First-principles data

compound; space group; method; result; experiment
Rb2Mg7Te8; P-4m2; hybrid DFT (HSE06); calculated direct band gap 2.58 eV; -
AlAs; P6_3mc; hybrid DFT (HSE06); "calculated direct band gap 2.73 eV; calculated band-gap energy (incl. SOC) 2.19 eV"; AlAs (zincblende, F-43m): smallest direct gap = 3.03 eV (300 K, excitonic gap, high impurity content, photoluminescence), band gap = 2.15 eV (298 K)